Calculated properties

Within PBEsol ΔSCF on r2SCAN+rVV10 geometries, a surface Ir atom (bonded to 9 Ir, and to N of the adsorbate; 1.2 Å below the adsorbate-free surface's top heavy atom) beside reacted SiH2(NMe2)2 (split into C4H12N2Si (on Ir and O), H (on O) and H (on Ir)) on Ir(111) with a quarter monolayer of O adsorbed at fcc hollows in a (2×2) pattern (surface coverage 0.98 nm⁻²) (remark: its lab check passed, but had no case like this; other products may be lower) is found to have an E_B(Ir 4f7/2) (E_F = 0, calibrated to one experimental line) of 60.74 eV and an E_B(Ir 4f7/2) − E_B(substrate Ir 4f7/2) of -0.07 eV.